Within PBE, a substitutional Mg impurity at the Al site in LiAlS<sub>2</sub> (lithium aluminum disulfide) (space group R3m, no. 160) (1 in every 7 substituted) (remark: doubtful: the moment doesn't fit the electron count, so bands are partly filled on this k-mesh) is found to have a net μ<sub>spin</sub> per cell of 0.593 μB and a maximum local spin moment of 0.110 μB.

A neutral vacancy on the O sublattice (next to 1 Ti) in BaTiO<sub>3</sub> (barium titanate) (space group Pm, no. 6) (30-atom supercell) was studied in PBEsol (remark: doubtful: the moment doesn't fit the electron count, so bands are partly filled on this k-mesh), where its net μ<sub>spin</sub> per cell equals 1.236 μB and its maximum local spin moment equals 0.148 μB.

Within r2SCAN, a neutral Sn vacancy in Ba2TiSnO6 (space group Amm2) (40-atom cell) is found to have a net μ<sub>spin</sub> per cell of 4 μB and a maximum local spin moment of 0.376 μB.

Within HSE03, a substitutional Ga impurity at the Si site (site 3 of 3) in HfSiC<sub>2</sub> (space group P3m1, no. 156) (1 in every 9 substituted) (remark: doubtful) is found to have a net μ<sub>spin</sub> per cell of 0.000 μB and a maximum local spin moment of 0.000 μB.

Within PBE, a neutral vacancy on the N sublattice (site 7 of 8) in Sn<sub>2</sub>Ge<sub>3</sub>SiN<sub>8</sub> (space group Pm, no. 6) (28-atom supercell) (remark: doubtful) is found to have a net μ<sub>spin</sub> per cell of 0.297 μB and a maximum local spin moment of 0.075 μB.

Cr substituting for Mn in H4MnO2Cl2 (space group C2/m) (1 in 4) was studied in PBEsol (remark: not the ground state), where its net μ<sub>spin</sub> per cell equals 19 μB and its maximum local spin moment equals 4.025 μB.

A substitutional Ti impurity at the Y site in LiYS<sub>2</sub> (space group R-3m, no. 166) (25% Ti doping) was studied in PBEsol, where its net μ<sub>spin</sub> per cell equals 0.997 μB and its maximum local spin moment equals 0.659 μB.

Within SCAN, Sb substituting for Si (site 2 of 2) in HfZrSi2O8 (space group I-4m2) (25% Sb) (remark: doubtful) is found to have a net μ<sub>spin</sub> per cell of 0.500 μB and a maximum local spin moment of 0.116 μB.